## isolated neutral Rh–W diatomic system, lowest-energy state found, with respect to the isolated atoms
scalar-relativistic MP2 results
remark: not checked against measurements; lacks spin-orbit coupling, which matters here
interaction energy (1.1 Å apart): 132.6 eV
interaction energy (1.2 Å apart): 77.95 eV
interaction energy (1.3 Å apart): 44.12 eV
interaction energy (1.4 Å apart): 23.29 eV

## isolated neutral Fe–Ge diatomic system, lowest-energy state found, with respect to the isolated atoms
scalar-relativistic MP2 results
remark: not checked against measurements; less sure, as one determinant describes the pair poorly
interaction energy (1.1 Å apart): 58.17 eV
interaction energy (1.2 Å apart): 35.37 eV
interaction energy (1.5 Å apart): 8.934 eV
interaction energy (1.6 Å apart): 5.064 eV

## isolated neutral H–Re diatomic system, lowest-energy state found, with respect to the isolated atoms
scalar-relativistic MP2 results
remark: not checked against measurements
interaction energy (0.3 Å apart): 503.0 eV
interaction energy (0.35 Å apart): 345.9 eV
interaction energy (0.4 Å apart): 245.7 eV

## isolated neutral Sr–Pb diatomic system, lowest-energy state found, with respect to the isolated atoms
scalar-relativistic MP2 results
remark: not checked against measurements
interaction energy (1 Å apart): 285.5 eV

## isolated neutral C–Rh diatomic system, lowest-energy state found, with respect to the isolated atoms
scalar-relativistic r²SCAN results
remark: not checked against measurements
interaction energy (0.15 Å apart): 8896.4 eV
interaction energy (0.2 Å apart): 5249.6 eV
interaction energy (0.25 Å apart): 3320.3 eV
interaction energy (0.3 Å apart): 2175.2 eV
interaction energy (0.35 Å apart): 1475.4 eV
interaction energy (0.4 Å apart): 1036.1 eV

## isolated neutral He–Sb diatomic system, lowest-energy state found, with respect to the isolated atoms
scalar-relativistic PBE0 results
remark: not checked against measurements
interaction energy (1.4 Å apart): 5.027 eV
interaction energy (1.5 Å apart): 3.747 eV
interaction energy (1.6 Å apart): 2.935 eV
interaction energy (1.8 Å apart): 2.085 eV
interaction energy (2 Å apart): 1.380 eV
interaction energy (2.2 Å apart): 0.789 eV

## an isolated pair of neutral K and Rh atoms, lowest electronic state found, relative to the separate atoms
scalar-relativistic r²SCAN results
remark: not checked against measurements
interaction energy (2 Å apart): -0.181 eV
interaction energy (2.2 Å apart): -0.682 eV

## isolated system of two neutral iron atoms, lowest-energy state found, with respect to the isolated atoms
scalar-relativistic MP2 results
remark: not checked against measurements
interaction energy (0.25 Å apart): 7370.8 eV
interaction energy (0.3 Å apart): 4738.5 eV
interaction energy (0.35 Å apart): 3217.0 eV
interaction energy (0.4 Å apart): 2282.8 eV
interaction energy (0.45 Å apart): 1595.6 eV
interaction energy (0.5 Å apart): 1107.4 eV

## an isolated pair of neutral Na and Rh atoms, lowest electronic state found, relative to the separate atoms
scalar-relativistic LDA results
remark: not checked against measurements
interaction energy (0.5 Å apart): 961.9 eV
interaction energy (0.6 Å apart): 533.9 eV
interaction energy (0.7 Å apart): 316.1 eV
interaction energy (0.8 Å apart): 195.8 eV
interaction energy (0.9 Å apart): 123.9 eV
interaction energy (1 Å apart): 78.07 eV

## an isolated pair of neutral Si and Ta atoms, lowest electronic state found, relative to the separate atoms
scalar-relativistic PBE0 results
remark: not checked against measurements
interaction energy (0.25 Å apart): 9579.2 eV
interaction energy (0.3 Å apart): 6077.0 eV
interaction energy (0.35 Å apart): 4058.9 eV
interaction energy (0.4 Å apart): 2821.8 eV
interaction energy (0.45 Å apart): 2010.5 eV
interaction energy (0.5 Å apart): 1452.3 eV

## isolated neutral Co–Pt diatomic system, lowest-energy state found, with respect to the isolated atoms
scalar-relativistic r²SCAN results
remark: not checked against measurements; r2SCAN's free Co atom has a configuration that isn't the lowest in CCSD(T); lacks spin-orbit coupling, which matters here
interaction energy (1 Å apart): 147.3 eV
interaction energy (1.1 Å apart): 89.28 eV
interaction energy (1.2 Å apart): 54.09 eV
interaction energy (1.3 Å apart): 32.24 eV
interaction energy (1.4 Å apart): 18.60 eV
interaction energy (1.5 Å apart): 10.06 eV

## isolated neutral Be–W diatomic system, lowest-energy state found, with respect to the isolated atoms
scalar-relativistic LDA results
remark: not checked against measurements; lacks spin-orbit coupling, which matters here
interaction energy (2.2 Å apart): -2.012 eV

## isolated neutral Se–W diatomic system, lowest-energy state found, with respect to the isolated atoms
scalar-relativistic LDA results
remark: not checked against measurements
interaction energy (0.35 Å apart): 8603.4 eV
interaction energy (0.4 Å apart): 5857.5 eV
interaction energy (0.45 Å apart): 4123.8 eV
interaction energy (0.5 Å apart): 2960.1 eV
interaction energy (0.6 Å apart): 1546.4 eV
interaction energy (0.7 Å apart): 853.5 eV

## isolated neutral Li–F diatomic system, lowest-energy state found, with respect to the isolated atoms
scalar-relativistic PBE0 results
remark: not checked against measurements
interaction energy (0.25 Å apart): 433.2 eV
interaction energy (0.3 Å apart): 285.2 eV
interaction energy (0.35 Å apart): 196.1 eV
interaction energy (0.4 Å apart): 140.6 eV
interaction energy (0.45 Å apart): 105.0 eV
interaction energy (0.5 Å apart): 81.57 eV

## isolated neutral La–Bi diatomic system, lowest-energy state found, with respect to the isolated atoms
scalar-relativistic CCSD(T) results
remark: not checked against measurements; lacks spin-orbit coupling, which matters here
interaction energy (1.2 Å apart): 179.7 eV
interaction energy (1.3 Å apart): 124.4 eV
interaction energy (1.4 Å apart): 87.16 eV
interaction energy (1.5 Å apart): 61.37 eV
interaction energy (1.6 Å apart): 43.01 eV
interaction energy (1.8 Å apart): 20.63 eV

## isolated neutral N–Hf diatomic system, lowest-energy state found, with respect to the isolated atoms
scalar-relativistic PBE0 results
remark: not checked against measurements
interaction energy (0.2 Å apart): 8006.8 eV
interaction energy (0.25 Å apart): 4871.3 eV
interaction energy (0.3 Å apart): 3167.1 eV
interaction energy (0.35 Å apart): 2127.3 eV
interaction energy (0.4 Å apart): 1464.5 eV
interaction energy (0.45 Å apart): 1035.8 eV